First-principles data

formula; space group; theory; result
Li2NTl; Fm-3m; DFT-r2SCAN; "mass per unit volume 7.11 g/cm^3; electronic density of states at the Fermi level N(E_F) 0.01 per eV per atom"
Sb(AsF6)F2; P1; r²SCAN+D3; "mass per unit volume 4.13 g/cm^3; energy relative to competing phases 40 meV per atom"